Calculations on ordered Sc2AgGa0.5Al0.5 [#166] with DFT (r2SCAN) yield an unscreened Drude ħω_p of 3.07 eV, a lowest bulk plasmon energy of 12.80 eV, a solar absorptivity of the opaque material of 49 %, a T_lum (film thickness 10 nm) of 31 %, a bandwidth of hyperbolic dispersion of 0.00 eV and a ⟨ε_2^inter⟩ (800–2500 nm) of 24.
Calculations on CaRhSi4 [#12] with DFT (r2SCAN) yield an unscreened Drude ħω_p of 3.77 eV, a minimum unscreened plasma energy over polarizations of 2.93 eV, a lowest bulk plasmon energy of 17.05 eV, a solar absorptivity of the opaque material of 47 %, a T_lum (film thickness 10 nm) of 23 % and a bandwidth of hyperbolic dispersion of 0.00 eV.
Calculations on GaHoPt [#62] with DFT (r2SCAN) yield an unscreened Drude ħω_p of 4.27 eV, a minimum unscreened plasma energy over polarizations of 3.47 eV, a lowest bulk plasmon energy of 14.62 eV, a LSPR quality factor −ε′/ε″ (λ = 633 nm) of 0.16, a solar absorptivity of the opaque material of 41 % and a T_lum (film thickness 10 nm) of 36 %.
Calculations on IrPt2Rh2 [#71] with DFT (r2SCAN) yield an unscreened Drude ħω_p of 7.43 eV, a minimum unscreened plasma energy over polarizations of 6.79 eV, a LSPR quality factor −ε′/ε″ (λ = 633 nm) of 1.1, a solar absorptivity of the opaque material of 17 %, a T_lum (film thickness 10 nm) of 11 % and a bandwidth of hyperbolic dispersion of 0.00 eV.